DFT results

Crystal  Symmetry  Functional  Remark  Energy relative to the composition-weighted average of SnPb3STe3 and SnPb3SSe3 in their Pmm2 forms [meV per atom]
SnPb3STeSe2  Pmm2  optB88-vdW  doubtful: it includes the strain energy of another functional's geometry  9.744